Calculated properties

* cubic C8 Ta1 Ti7 (Fm-3m): r2SCAN principal EFG component V_zz at the Ta site 0.00 ×10²¹ V/m²